{"formula": "Ti2IrPd2PtAl2", "sg": "P-4m2", "xc": "r2SCAN meta-GGA", "orbital-resolved DOS at E_F for Ti 3d (eV⁻¹ per Ti atom)": 1.23, "orbital-resolved DOS at E_F for Ir 5d (eV⁻¹ per Ir atom)": 0.65, "orbital-resolved DOS at E_F for Pd 4d (eV⁻¹ per Pd atom)": 0.50, "orbital-resolved DOS at E_F for Pt 5d (eV⁻¹ per Pt atom)": 0.34, "orbital-resolved DOS at E_F for Al 3p (eV⁻¹ per Al atom)": 0.43}
{"formula": "VNi6Ir", "sg": "Amm2", "xc": "r2SCAN meta-GGA", "orbital-resolved DOS at E_F for V 3d (eV⁻¹ per V atom)": 0.73, "orbital-resolved DOS at E_F for Ni 3d (eV⁻¹ per Ni atom)": 0.97, "orbital-resolved DOS at E_F for Ir 5d (eV⁻¹ per Ir atom)": 0.45}